Calculated properties

Calculations on Tl₂PbBr₄ (C2/m, No. 12) with HSE06 yield a theoretical density of 5.817 g/cm^3, an average distance from each atom to its closest neighbor of 3.116 Å, an a-axis lattice constant of 14.97 Å, a unit cell dimension b of 4.398 Å, a length of lattice vector c of 9.420 Å and a β (conventional cell) of 120.5 degrees.

With PBEsol, we obtain for HfZrTiNi₄As₃P (Pm, No. 6) (+1% biaxial strain in the (001) plane) a V/N of 15.0 A^3/atom.